DFT results

Compound  System  Method  Remark  Initial-state ΔE<sub>B</sub>(C 1s), defective minus perfect crystal, for a single atom 2.0 Å from the defect centre (lower signed value of 2 site types there) [eV]  Initial-state ΔE<sub>B</sub>(C 1s) w.r.t. perfect crystal (avg. of 3 atoms at r = 2.0 Å from defect center, higher-valued of 2 site types at this r) [eV]  Initial-state C 1s core-level shift (CLS) in binding energy vs. pristine bulk, mean over 5 atoms 3.6 Å from the defect centre [eV]
4H-SiC  interstitial Fe, 4H host, defect charge -2  DFT-r2SCAN  such values missed their lab check  -0.76  -0.70  -0.71